Simulation summary

Compound & Case & Functional & Remark & Result \\
\hline
InGaZnO$_{4}$ in a low-density amorphous state at 4.75 g/cm³ & O atom (bonded to 2 In, 1 Ga and 1 Zn; 2.75 Å from the defect) at an O vacancy holding two H (charge 0; as two H on metals; the missing O was bonded to 1 In and 3 Zn; nearest metals Zn at 1.8 Å, In at 1.9 Å, Zn at 2.0 Å, Zn at 3.2 Å and Zn at 3.2 Å) & r2SCAN & such values missed their lab check; a learned potential made the glass; includes a lasting rearrangement of the glass & ¹⁷O quadrupole coupling constant (C_Q) 3.42 MHz; quadrupolar asymmetry parameter η$_{Q}$ 0.28 \\
In-Ga-Zn oxide (amorphous, 1:4:1 metal atomic ratio) & O atom (bonded to 2 In and 1 Ga; 3.85 Å from the defect) at interstitial H (charge +1; as a hydroxyl; nearest metals Ga at 2.4 Å, Zn at 2.5 Å, Ga at 3.1 Å, Ga at 3.2 Å and Ga at 3.3 Å) & LAK on r2SCAN geometries & such values missed their lab check; a learned potential made the glass; includes a lasting rearrangement of the glass & ¹⁷O quadrupole coupling constant (C_Q) 4.71 MHz \\